Simulation summary

| crystal | space group | functional | average volume per atom [Å3/atom] |
|---|---|---|---|
| NiZn3 | I4/mmm | PBEsol | 12 |